Computed values

SrPd2GaSi (P4/nmm) was studied in AM05 (remark: doubtful: it includes the strain energy of another functional's geometry), where its enthalpy of formation equals -0.8 eV atom⁻¹. AgInTe2 (silver indium telluride) (Pmn2_1) was studied in optB88-vdW, where its density of electronic states g(E) within roughly 0.4 eV on either side of the Fermi level equals 0.147 states/eV per atom. Within DFT-PBEsol, InBiV2O8 (I-4) (superlattice with 1/1 periodicity) is found to have a median energy of optical transitions of 5.520 eV and a directionally averaged hole effective mass (harmonic mean) of 2.408 m_e. PdRu (P-6m2) (superlattice with 3/3 periodicity) was studied in DFT-PBEsol, where its density of electronic states g(E) within roughly 0.4 eV on either side of the Fermi level equals 1.086 states/eV per atom.